Calculated properties

r²SCAN gives the (100) facet of Na7O2(PO4) in Pna21 an ionisation energy of 3.00 eV. r2SCAN+U gives the (11-20) surface of MnHfO3 in R3c an ionisation energy of 5.72 eV. r2SCAN+rVV10 gives the (001) surface of Pb2Bi2O4Se in I4/mmm an ionisation energy of 3.71 eV. r2SCAN+rVV10 gives the (100) facet of Cd5In6Al4S20 in I-4 an ionisation energy of 6.33 eV. r2SCAN+rVV10 gives the (110) facet of elpasolite Cs2NaBiCl6 an ionisation energy of 6.67 eV. r²SCAN predicts that the (10-12) facet of Na3Ge3SbSi2O14 in P321 has an ionisation energy of 5.87 eV. r2SCAN+rVV10 predicts that the (01-12) surface of Sr7V4O17 in R-3m has an ionisation energy of 7.04 eV. r²SCAN gives the (010) facet of Ca4ScGa3O10 in P21/c an ionisation energy of 6.12 eV. r2SCAN+rVV10 predicts that the (100) facet of Li3I2Br in Cmc21 has an ionisation energy of 7.10 eV. r2SCAN+rVV10 predicts that the (11-20) facet of La3AsSe3 in R3c has an ionisation energy of 4.77 eV. GGA-PBEsol predicts that the (110) facet of Al2MoO6 in P42/mnm has an ionisation energy of 7.24 eV. r2SCAN+rVV10 predicts that the (110) facet of Na2BaGeTe4 in I-42m has an ionisation energy of 4.31 eV. r²SCAN gives the (100) facet of cubic HfV2O7 in Pa-3 an ionisation energy of 8.81 eV. r²SCAN gives the (001) surface of SrCa(O2)(OH)2 in P21/m an ionisation energy of 3.83 eV. r²SCAN gives the (01-12) facet of Ga3O3N in R-3m an ionisation energy of 5.94 eV. r²SCAN gives the (102) facet of ZnIn2SnP4 in I-42m an ionisation energy of 5.37 eV.